r2SCAN predicts that the (001) surface of BaSr2Al2N4 [Pnna] has an ionization energy of 2.04 eV.

r²SCAN+U+rVV10 gives Cu₁₀Al₁₁SiO₂₃F [Pm] a bulk modulus of 132 GPa.